cubic Ti3Sn (Pm-3m, No. 221); WC; polycrystalline Poisson's ratio ν (Hill average): 0.362
cubic ScIr2Al (Fm-3m, No. 225), lattice parameters set to ScIr2Cd values; DFT (PBEsol); polycrystalline Poisson's ratio ν (Hill average): 0.247; aggregate compressional wave velocity V_P: 4.596 km/s; polycrystalline shear wave velocity: 2.663 km/s; Debye temperature derived from elastic moduli: 348.1 K
cubic zinc peroxide (Pa-3, No. 205); DFT (PBEsol); polycrystalline Poisson's ratio ν (Hill average): 0.313; aggregate compressional wave velocity V_P: 6.688 km/s; polycrystalline shear wave velocity: 3.487 km/s; Debye temperature derived from elastic moduli: 545.4 K
cubic AgNi4Sn (F-43m, No. 216); r2SCAN meta-GGA; polycrystalline Poisson's ratio ν (Hill average): 0.382; aggregate compressional wave velocity V_P: 4.738 km/s; polycrystalline shear wave velocity: 2.071 km/s; Debye temperature derived from elastic moduli: 295.1 K
C15 HfW2, lattice parameters set to TaW2 values; r2SCAN meta-GGA; polycrystalline Poisson's ratio ν (Hill average): 0.322; aggregate compressional wave velocity V_P: 4.984 km/s; polycrystalline shear wave velocity: 2.555 km/s; Debye temperature derived from elastic moduli: 329.2 K
LaIr2 (Fd-3m); PBEsol+D3(BJ); polycrystalline Poisson's ratio ν (Hill average): 0.328; aggregate compressional wave velocity V_P: 4.462 km/s; polycrystalline shear wave velocity: 2.258 km/s; Debye temperature derived from elastic moduli: 287.5 K
cubic cesium hexachlorocerate(IV) (Fm-3m, No. 225); r2SCAN meta-GGA; polycrystalline Poisson's ratio ν (Hill average): 0.290; aggregate compressional wave velocity V_P: 2.322 km/s; polycrystalline shear wave velocity: 1.262 km/s; Debye temperature derived from elastic moduli: 129.3 K
cubic Ta3Os (Pm-3n, No. 223); DFT (PBEsol); polycrystalline Poisson's ratio ν (Hill average): 0.308; aggregate compressional wave velocity V_P: 4.836 km/s; polycrystalline shear wave velocity: 2.547 km/s; Debye temperature derived from elastic moduli: 331.6 K
rocksalt indium nitride (Fm-3m, No. 225), at a pressure of 1 GPa; r2SCAN meta-GGA; polycrystalline Poisson's ratio ν (Hill average): 0.256; aggregate compressional wave velocity V_P: 6.320 km/s; polycrystalline shear wave velocity: 3.620 km/s; Debye temperature derived from elastic moduli: 514.6 K [observed: InN (P63mc) at ambient pressure: Debye temperature 660 K (298 K)]
cubic V3NiN (Pm-3m, No. 221); BEEF-vdW; polycrystalline Poisson's ratio ν (Hill average): 0.319; aggregate compressional wave velocity V_P: 7.359 km/s; polycrystalline shear wave velocity: 3.791 km/s; Debye temperature derived from elastic moduli: 556.6 K
cubic TaRhCu4 (F-43m, No. 216); optB88-vdW; polycrystalline Poisson's ratio ν (Hill average): 0.321; aggregate compressional wave velocity V_P: 5.249 km/s; polycrystalline shear wave velocity: 2.697 km/s; Debye temperature derived from elastic moduli: 383.7 K
CTe2 (Cmce), at 4 GPa; HSE06+D3(BJ) (remark: doubtful); polycrystalline Poisson's ratio ν (Hill average): 0.154
spinel-type lithium molybdate; PBEsol+U; polycrystalline Poisson's ratio ν (Hill average): 0.274; aggregate compressional wave velocity V_P: 5.579 km/s; polycrystalline shear wave velocity: 3.111 km/s; Debye temperature derived from elastic moduli: 470.1 K
LaNi4Ag (F-43m); r2SCAN meta-GGA; polycrystalline Poisson's ratio ν (Hill average): 0.335; aggregate compressional wave velocity V_P: 4.682 km/s; polycrystalline shear wave velocity: 2.332 km/s; Debye temperature derived from elastic moduli: 317.9 K
LiCaH3 (Pm-3m); DFT (PBEsol); polycrystalline Poisson's ratio ν (Hill average): 0.093; aggregate compressional wave velocity V_P: 8.338 km/s; polycrystalline shear wave velocity: 5.587 km/s; Debye temperature derived from elastic moduli: 868.7 K
cubic SrPt4Sn (F-43m, No. 216); DFT (PBEsol); polycrystalline Poisson's ratio ν (Hill average): 0.426; aggregate compressional wave velocity V_P: 3.604 km/s
cubic Rb2NbCl6 (Fm-3m, No. 225), lattice parameters set to Rb2NbBr6 values; r2SCAN meta-GGA; polycrystalline Poisson's ratio ν (Hill average): 0.179; aggregate compressional wave velocity V_P: 1.707 km/s; polycrystalline shear wave velocity: 1.067 km/s; Debye temperature derived from elastic moduli: 109.0 K
cubic potassium hexaboride (Pm-3m, No. 221); DFT-LDA; polycrystalline Poisson's ratio ν (Hill average): 0.198; aggregate compressional wave velocity V_P: 10.88 km/s; polycrystalline shear wave velocity: 6.676 km/s; Debye temperature derived from elastic moduli: 1009 K
cubic SrTlO3 (Pm-3m, No. 221); r2SCAN meta-GGA; polycrystalline Poisson's ratio ν (Hill average): 0.309; aggregate compressional wave velocity V_P: 4.994 km/s; polycrystalline shear wave velocity: 2.626 km/s; Debye temperature derived from elastic moduli: 353.4 K
cubic NbPt2 (Fd-3m, No. 227); HSE06 hybrid DFT; polycrystalline Poisson's ratio ν (Hill average): 0.307; aggregate compressional wave velocity V_P: 5.098 km/s; polycrystalline shear wave velocity: 2.691 km/s; Debye temperature derived from elastic moduli: 353.2 K
orthorhombic VRuCoNi (Pmmm, No. 47); DFT (PBEsol); polycrystalline Poisson's ratio ν (Hill average): 0.276; aggregate compressional wave velocity V_P: 6.806 km/s; polycrystalline shear wave velocity: 3.784 km/s; Debye temperature derived from elastic moduli: 555.6 K
tetragonal FeCu (P4/mmm, No. 123); DFT (PBEsol); polycrystalline Poisson's ratio ν (Hill average): 0.338; aggregate compressional wave velocity V_P: 5.367 km/s; polycrystalline shear wave velocity: 2.657 km/s; Debye temperature derived from elastic moduli: 395.9 K
orthorhombic Mn2FePb3 (Cmmm, No. 65); DFT (PBEsol); polycrystalline Poisson's ratio ν (Hill average): 0.255; aggregate compressional wave velocity V_P: 3.762 km/s; polycrystalline shear wave velocity: 2.159 km/s; Debye temperature derived from elastic moduli: 266.6 K
cubic Ag3PSe4 (P-43m, No. 215); r2SCAN meta-GGA; polycrystalline Poisson's ratio ν (Hill average): 0.405; aggregate compressional wave velocity V_P: 3.427 km/s; polycrystalline shear wave velocity: 1.373 km/s; Debye temperature derived from elastic moduli: 157.8 K